DFT results

BiS3Sb (Immm, No. 71) by MACE-MPA-0 (machine-learned potential) -> formation energy from the elements -0.02 eV/atom
MgS (Fm-3m, No. 225), with the lattice vectors of MgSe by r2SCAN -> ν (Hill average) 0.178, longitudinal acoustic velocity (polycrystalline average) 6.106 km/s, vt (polycrystal) 3.820 km/s, elastic Debye temperature θD 458.5 K